According to HSE06@PBE, the (010) face of Pb₂Se₂SnTe (Imm2, #44) (12.4 Å film) has an electron affinity χ of 3.42 eV.
According to PBEsol, the (001) face of C54 titanium digermanide (Fddd, #70) (6.6 Å film) has a surface formation energy of 1.78 J/m2.